At the r²SCAN level, O3-type KCrO₂ shows a density ρ of 4.28 g cm⁻³, an energy relative to competing phases of -55 meV per atom and a cohesive energy of the solid of 4.65 eV/atom.
At the r²SCAN level, Zr₅FeSn₃ [P6₃/mcm] shows a max. atomic moment of 2.40 μB, a μ_0M_s of 0.07 T, a magnitude of the spin polarisation of the Fermi-level density of states of 1 % and an E(lowest non-FM order) − E(FM) of 20 meV per magnetic atom.